thermal atomic layer deposition of Ti5Si3 on the Si/Ti-terminated Ti5Si3(0001) surface using Ti(CH3CH(CH3)O)_4 followed by SiH3CH3, doses: 10 Pa for 2 s then 100 Pa for 10 s, with 5 s purges
functional: a mean-field microkinetic model on r2SCAN+rVV10//rev-vdW-DF2 (worse than guessing on published processes)
remark: this model missed its lab check; the model has no sink for the precursor's carbon, so any that stays limits growth; saturation is unsure, as dense layers rebuild the surface; no growth of Ti5Si3, with solid TiO favoured; that may be false, as this functional puts deposition too far uphill
net GPC (Si, 200 °C): 0.00 atoms/nm²
net GPC (Ti, 200 °C): 0.00 atoms/nm²